DFT results

compound & space group & case & theory & remark & result \\
\hline
Sr4Sn2Bi5 & P-1 & - & r2SCAN & - & N(E) within ~0.4 eV of E$_F$ 0.433 states/eV per atom \\
Zn$_5$AgCa$_2$ & P2$_1$/m, no. 11 & - & HSE06 & - & N(E) within ~0.4 eV of E$_F$ 0.391 states/eV per atom \\
InScS$_2$ & R$\bar{3}$m, no. 166 & - & HSE06 & - & theoretical minimum vertical band gap 2.191 eV \\
Au3Sb2 & - & (0001) film, about 8 Å thick, with Cu for the outermost Au & PBEsol+SOC & doubtful & N(E) within ~0.2 eV of E$_F$ 0.462 states/eV per atom \\